Computed values

1. amorphous Si3N4, surface groups: 4.3 NH2/nm² + 4.3 NH/nm², HfCl4 adsorbed on a full inhibitor layer of acetylacetone (enol) (bound by Hacac + NH2* → C5H7O2* + NH3; 3.4 per nm²), 1.16 nm² of surface per supercell: transition-state theory on optB88-vdW//r2SCAN+rVV10 (remark: not checked against measurements; one patch of a glass that a learned potential made; the slab has a lower form; with estimated vibrations) activation energy for molecular desorption from the Arrhenius equation at 250 °C 1.44 eV, 150 °C rate constant for desorption as the intact molecule, as log10(k/s⁻¹) 1.6, 250 °C rate constant for desorption as the intact molecule, as log10(k/s⁻¹) 4.9, 350 °C rate constant for desorption as the intact molecule, as log10(k/s⁻¹) 7.1
2. amorphous SiO2 surface with an OH density of 4.1 nm⁻², dimethylbis(methylcyclopentadienyl)hafnium adsorbed on a full inhibitor layer of (dimethylamino)trimethylsilane (bound by SiMe3(NMe2) + H* → SiC3H9* + C2H7N; 2.8 per nm²), less one molecule per cell,, 1.45 nm² of surface per supercell: transition-state theory on HSE06-D3(BJ)//r2SCAN+rVV10 (remark: not checked against measurements; one patch of a glass that a learned potential made; the slab has a lower form; with estimated vibrations) activation energy for molecular desorption from the Arrhenius equation at 250 °C 0.85 eV, 150 °C rate constant for desorption as the intact molecule, as log10(k/s⁻¹) 8.3, 250 °C rate constant for desorption as the intact molecule, as log10(k/s⁻¹) 10.2, 350 °C rate constant for desorption as the intact molecule, as log10(k/s⁻¹) 11.5
3. amorphous Al2O3 surface with an OH density of 7.2 nm⁻², tricarbonyl(trimethylenemethane)ruthenium adsorbed on a full inhibitor layer of (dimethylamino)trimethylsilane (bound by SiMe3(NMe2) + H* → SiC3H9* + C2H7N; 2.7 per nm²), 1.11 nm² of surface per supercell: transition-state theory on r2SCAN+rVV10 (remark: not checked against measurements; one patch of a glass that a learned potential made; the slab has a lower form; with estimated vibrations) activation energy for molecular desorption from the Arrhenius equation at 250 °C 0.55 eV, log10 of the prefactor of molecular desorption in s⁻¹ at 250 °C 17.6, 150 °C rate constant for desorption as the intact molecule, as log10(k/s⁻¹) 10.9, 250 °C rate constant for desorption as the intact molecule, as log10(k/s⁻¹) 12.2, 350 °C rate constant for desorption as the intact molecule, as log10(k/s⁻¹) 13.1
4. clean Ru(0001) surface, (1-ethyl-1,4-cyclohexadiene)(ethylbenzene)ruthenium adsorbed, 1.01 nm² of surface per supercell: transition-state theory on optB88-vdW//r2SCAN+rVV10 (remark: not checked against measurements; crowded by its periodic images; the adsorbed molecule has a nearly broken bond) activation energy for molecular desorption from the Arrhenius equation at 250 °C 2.90 eV, 150 °C rate constant for desorption as the intact molecule, as log10(k/s⁻¹) -16.0, 250 °C rate constant for desorption as the intact molecule, as log10(k/s⁻¹) -9.3, 350 °C rate constant for desorption as the intact molecule, as log10(k/s⁻¹) -4.9, 450 °C rate constant for desorption as the intact molecule, as log10(k/s⁻¹) -1.7
5. bare W(110), MoO2Cl2 adsorbed on a full inhibitor layer of butylphosphonic acid (bound by BuPO3H2 → PC4H10O3* + ½ H2; 5.4 per nm²), 1.48 nm² cell: transition-state theory on optB88-vdW//r2SCAN+rVV10 (remark: not checked against measurements; the adsorbed precursor is ionized, so this holds only at about one per cell; with estimated vibrations) activation energy for molecular desorption from the Arrhenius equation at 400 °C 0.98 eV, 250 °C rate constant for desorption as the intact molecule, as log10(k/s⁻¹) 6.9, 400 °C rate constant for desorption as the intact molecule, as log10(k/s⁻¹) 9.1, 550 °C rate constant for desorption as the intact molecule, as log10(k/s⁻¹) 10.4
6. amorphous HfO2 with no terminating surface groups, MoO2Cl2 adsorbed, 1.19 nm² of surface per supercell: transition-state theory on ωB97M-V//r2SCAN+rVV10 (remark: not checked against measurements; one patch of a glass that a learned potential made) activation energy for molecular desorption from the Arrhenius equation at 250 °C 2.97 eV, 150 °C rate constant for desorption as the intact molecule, as log10(k/s⁻¹) -17.4, 250 °C rate constant for desorption as the intact molecule, as log10(k/s⁻¹) -10.6, 350 °C rate constant for desorption as the intact molecule, as log10(k/s⁻¹) -6.0, 450 °C rate constant for desorption as the intact molecule, as log10(k/s⁻¹) -2.8